Simulation summary

1. ordered GaSb₀.₅As₀.₅ [Imm2]: HSE06 (remark: doubtful: a label or description may not fit the structure that was computed) calculated band gap 0.18 eV [measured: GaSb0.5As0.5 (alloy, F-43m): band gap 0.81 eV]
2. Cu₂SnP₂ [P3̄m1]: HSE06 calculated band gap 0.00 eV